{"compound": "rhombohedral Ga2O3", "space_group": "R-3c, No. 167", "system": "corundum-type, [0001] tensile loading, remaining stresses kept at zero", "method": "RPBE", "remark": "past the first instability in r2SCAN", "true tensile stress (at 12.5% tensile strain) [GPa]": 30.0, "true tensile stress (at 15% tensile strain) [GPa]": 34.0, "true tensile stress (at 16.8% tensile strain) [GPa]": 35.1, "true tensile stress (at 17.5% tensile strain) [GPa]": 35.0, "true tensile stress (at 18.1% tensile strain) [GPa]": 34.8, "true tensile stress (at 18.8% tensile strain) [GPa]": 33.6}
{"compound": "Ru", "space_group": "P63/mmc, No. 194", "system": "ordered alloy with magnesium at a site fraction x = 1/16 on the ruthenium sublattice, cell formula Ru15Mg, SG P-6m2, charge 0, tensile axis [0001], other σij = 0", "method": "DFT-PBEsol", "true tensile stress (at 1% tensile strain) [GPa]": 4.82, "true tensile stress (at 2.5% tensile strain) [GPa]": 11.4, "true tensile stress (at 5% tensile strain) [GPa]": 20.9, "true tensile stress (at 7.5% tensile strain) [GPa]": 27.6, "true tensile stress (at 10% tensile strain) [GPa]": 31.6, "true tensile stress (at 12.5% tensile strain) [GPa]": 33.2}
{"compound": "tetragonal Sn", "space_group": "I41/amd, No. 141", "system": "β-Sn structure, uniaxial tension along [100], other stress components relaxed", "method": "RPBE", "remark": "so low a stress is rough, and there may be a later peak; the structure may change to another form before the highest stress; past the peak, where the crystal may have given way", "true tensile stress (at 1.94% tensile strain) [GPa]": 0.06}
{"compound": "hexagonal GaS", "space_group": "P63/mmc, No. 194", "system": "β-GaS-type phase, tensile loading in the [0001] direction, all other stresses zero", "method": "rev-vdW-DF2", "true tensile stress (at 8.1% tensile strain) [GPa]": 1.24, "true tensile stress (at 8.6% tensile strain) [GPa]": 1.25, "true tensile stress (at 10% tensile strain) [GPa]": 1.22, "true tensile stress (at 12.5% tensile strain) [GPa]": 1.20}
{"compound": "WC", "space_group": "P-6m2", "system": "WC-type structure, in uniaxial strain normal to (11-20), lateral lattice held", "method": "DFT-PBEsol", "true tensile stress (at 18% tensile strain) [GPa]": 71.6, "true tensile stress (at 21% tensile strain) [GPa]": 75.5, "true tensile stress (at 24% tensile strain) [GPa]": 77.9, "true tensile stress (at 27% tensile strain) [GPa]": 78.9, "true tensile stress (at 30% tensile strain) [GPa]": 78.8, "true tensile stress (at 33% tensile strain) [GPa]": 77.9}
{"compound": "Cu", "space_group": "Fm-3m, No. 225", "system": "ordered alloy with osmium at a site fraction x = 1/16 on the copper sublattice, neutral Cu15Os cell of space group Im-3m, uniaxial tension along [110], other stress components relaxed", "method": "RPBE", "true tensile stress (at 8.8% tensile strain) [GPa]": 4.15, "true tensile stress (at 10% tensile strain) [GPa]": 3.58}
{"compound": "cubic W", "space_group": "Pm-3n, No. 223", "system": "A15 structure, uniaxial tension along [100], all other stress components relaxed", "method": "DFT-r2SCAN", "remark": "past the first instability in r2SCAN", "true tensile stress (at 30% tensile strain) [GPa]": 48.9, "true tensile stress (at 32.5% tensile strain) [GPa]": 49.0, "true tensile stress (at 35% tensile strain) [GPa]": 48.7, "true tensile stress (at 37.5% tensile strain) [GPa]": 48.3, "true tensile stress (at 40% tensile strain) [GPa]": 47.5}
{"compound": "TiN", "space_group": "Fm-3m, No. 225", "system": "ordered alloy with hafnium at a site fraction x = 1/8 on the titanium sublattice, neutral Ti7HfN8 cell of symmetry Fm-3m, in tension along [100], other stresses relaxed", "method": "DFT-r2SCAN", "true tensile stress (at 13.8% tensile strain) [GPa]": 33.1, "true tensile stress (at 15% tensile strain) [GPa]": 33.0, "true tensile stress (at 17.5% tensile strain) [GPa]": 32.3}
{"compound": "hexagonal ZrB2", "space_group": "P6/mmm, No. 191", "system": "AlB2-type, uniaxial tension along [10-10], other stress components relaxed", "method": "DFT-PBEsol", "true tensile stress (at 12.5% tensile strain) [GPa]": 33.9, "true tensile stress (at 15% tensile strain) [GPa]": 33.0}
{"compound": "cubic CoAl", "space_group": "Pm-3m, No. 221", "system": "[100] tensile test at a constant confining pressure of 4 GPa, other stresses relaxed, stress and strain measured from the hydrostatically compressed state", "method": "RPBE", "true tensile stress (at 15% tensile strain) [GPa]": 14.7, "true tensile stress (at 17.5% tensile strain) [GPa]": 15.6, "true tensile stress (at 20% tensile strain) [GPa]": 16.8, "true tensile stress (at 22.5% tensile strain) [GPa]": 18.2, "true tensile stress (at 25% tensile strain) [GPa]": 19.9}
{"compound": "hexagonal CrSi2", "space_group": "P6222, No. 180", "system": "C40 structure, uniaxial tension along [10-10], all other stress components relaxed", "method": "RPBE", "true tensile stress (at 1% tensile strain) [GPa]": 3.42, "true tensile stress (at 2.5% tensile strain) [GPa]": 7.93, "true tensile stress (at 5% tensile strain) [GPa]": 13.9, "true tensile stress (at 7.5% tensile strain) [GPa]": 18.2, "true tensile stress (at 10% tensile strain) [GPa]": 21.0, "true tensile stress (at 12.5% tensile strain) [GPa]": 22.6}
{"compound": "BaZrO3", "space_group": "Pm-3m", "system": "cubic perovskite structure, in tension along [111], other stresses relaxed", "method": "DFT-r2SCAN", "true tensile stress (at 1% tensile strain) [GPa]": 2.27, "true tensile stress (at 2.5% tensile strain) [GPa]": 5.53, "true tensile stress (at 5% tensile strain) [GPa]": 10.7}
{"compound": "hexagonal NbSi2", "space_group": "P6222, No. 180", "system": "C40 structure, uniaxial tension along [10-10], all other stress components relaxed", "method": "RPBE", "true tensile stress (at 15% tensile strain) [GPa]": 23.5, "true tensile stress (at 17.5% tensile strain) [GPa]": 23.2, "true tensile stress (at 20% tensile strain) [GPa]": 21.1}
{"compound": "cubic Co", "space_group": "Fm-3m, No. 225", "system": "under [100] uniaxial tensile stress", "method": "RPBE", "remark": "past the first instability in PBEsol", "true tensile stress (at 45% tensile strain) [GPa]": 32.1, "true tensile stress (at 47.5% tensile strain) [GPa]": 31.7}
{"compound": "cubic ZrN", "space_group": "Fm-3m, No. 225", "system": "under [210] uniaxial tensile stress", "method": "DFT-r2SCAN", "true tensile stress (at 1% tensile strain) [GPa]": 3.88, "true tensile stress (at 2.5% tensile strain) [GPa]": 9.31, "true tensile stress (at 5% tensile strain) [GPa]": 17.3, "true tensile stress (at 7.5% tensile strain) [GPa]": 23.4, "true tensile stress (at 10% tensile strain) [GPa]": 27.9, "true tensile stress (at 12.5% tensile strain) [GPa]": 30.9}
{"compound": "Mo", "space_group": "Im-3m, No. 229", "system": "ordered alloy with rhodium at a site fraction x = 1/16 on the molybdenum sublattice, neutral Mo15Rh supercell, space group Pm-3m, uniaxial tension along [100], transverse stresses relaxed", "method": "RPBE", "true tensile stress (at 12.5% tensile strain) [GPa]": 21.1, "true tensile stress (at 15% tensile strain) [GPa]": 19.4}
{"compound": "CdSe", "space_group": "F-43m", "system": "in tension along [100], other stresses relaxed", "method": "DFT-r2SCAN", "remark": "past the first instability in r2SCAN", "true tensile stress (at 42.5% tensile strain) [GPa]": 18.3, "true tensile stress (at 45% tensile strain) [GPa]": 18.7, "true tensile stress (at 47.5% tensile strain) [GPa]": 18.9, "true tensile stress (at 50% tensile strain) [GPa]": 18.7, "true tensile stress (at 52.5% tensile strain) [GPa]": 17.6}
{"compound": "hexagonal ZnS", "space_group": "P63mc, No. 186", "system": "wurtzite-type, stretched along [0001] with transverse and shear stresses relaxed to zero", "method": "DFT-r2SCAN", "true tensile stress (at 13.3% tensile strain) [GPa]": 12.9, "true tensile stress (at 15% tensile strain) [GPa]": 12.6}
{"compound": "tetragonal IrO2", "space_group": "P42/mnm, No. 136", "system": "rutile-type structure, uniaxial tension along [110], other stresses relaxed", "method": "DFT-PBEsol", "true tensile stress (at 1% tensile strain) [GPa]": 4.51, "true tensile stress (at 2.5% tensile strain) [GPa]": 10.7, "true tensile stress (at 5% tensile strain) [GPa]": 19.5, "true tensile stress (at 7.5% tensile strain) [GPa]": 26.6, "true tensile stress (at 10% tensile strain) [GPa]": 32.1, "true tensile stress (at 12.5% tensile strain) [GPa]": 35.8}
{"compound": "orthorhombic HfSi2", "space_group": "Cmcm, No. 63", "system": "C49-type, c < a < b, uniaxial tensile stress along [001], other stress components zero", "method": "RPBE", "remark": "past the first instability in r2SCAN", "true tensile stress (at 12.5% tensile strain) [GPa]": 16.9, "true tensile stress (at 15% tensile strain) [GPa]": 19.3, "true tensile stress (at 17.5% tensile strain) [GPa]": 21.3, "true tensile stress (at 20% tensile strain) [GPa]": 22.6, "true tensile stress (at 22.5% tensile strain) [GPa]": 23.4, "true tensile stress (at 23.8% tensile strain) [GPa]": 23.4}
{"compound": "tetragonal TiAl", "space_group": "P4/mmm, No. 123", "system": "L1_0 structure, deformed only along the normal to (001), lattice in the plane held", "method": "RPBE", "remark": "past the first instability in r2SCAN", "true tensile stress (at 42% tensile strain) [GPa]": 24.2}
{"compound": "NbC", "space_group": "Fm-3m", "system": "in tension along [110], other stresses relaxed", "method": "RPBE", "remark": "past the first instability in r2SCAN", "true tensile stress (at 10% tensile strain) [GPa]": 34.1, "true tensile stress (at 12.5% tensile strain) [GPa]": 39.1, "true tensile stress (at 15% tensile strain) [GPa]": 42.3, "true tensile stress (at 17.5% tensile strain) [GPa]": 44.0, "true tensile stress (at 20% tensile strain) [GPa]": 45.2, "true tensile stress (at 22.5% tensile strain) [GPa]": 46.5}
{"compound": "cubic CaO", "space_group": "Fm-3m, No. 225", "system": "under [111] uniaxial tensile stress", "method": "DFT-r2SCAN", "true tensile stress (at 15% tensile strain) [GPa]": 30.3, "true tensile stress (at 17.5% tensile strain) [GPa]": 34.9}
{"compound": "Cu3Sn", "space_group": "Pmmn", "system": "D0a structure, axes b < c < a, in tension along [001], other stresses relaxed", "method": "DFT-r2SCAN", "true tensile stress (at 15% tensile strain) [GPa]": 7.02, "true tensile stress (at 16.2% tensile strain) [GPa]": 7.19, "true tensile stress (at 17.5% tensile strain) [GPa]": 7.05}